Computed values

Compound, Space group, Method, Result
Pb3Sn9Au2Ni6, Pm, r2SCAN meta-GGA, mass density 9.843 g/cm3; average nearest-neighbor distance ⟨d_NN⟩ 2.661 angstrom; lattice parameter a 7.512 angstrom; b lattice parameter 4.310 angstrom; c-axis lattice parameter 12.93 angstrom; cell angle beta (conventional cell) 100.9 degrees
InAu2Mg3Ge3, Cm, DFT (PBEsol), mass density 7.348 g/cm3; average nearest-neighbor distance ⟨d_NN⟩ 2.654 angstrom; lattice parameter a 12.00 angstrom; b lattice parameter 3.944 angstrom; c-axis lattice parameter 8.493 angstrom; cell angle beta (conventional cell) 115.9 degrees
PdAg4Hg4, I4/mmm, r2SCAN meta-GGA, mass density 12.88 g/cm3; average nearest-neighbor distance ⟨d_NN⟩ 2.866 angstrom; lattice parameter a 8.958 angstrom; c-axis lattice parameter 4.306 angstrom; average distance d_avg from Ag to the 12 nearest atoms 2.984 angstrom; average distance d_avg from Pd to the 12 nearest atoms 2.928 angstrom
MoTaTi4Zr2Ge4, I4mm, r2SCAN meta-GGA, mass density 7.727 g/cm3; average nearest-neighbor distance ⟨d_NN⟩ 2.668 angstrom; lattice parameter a 5.237 angstrom; c-axis lattice parameter 14.75 angstrom; average distance d_avg from Ta to the 5 nearest atoms 2.734 angstrom; average distance d_avg from Mo to the 5 nearest atoms 2.732 angstrom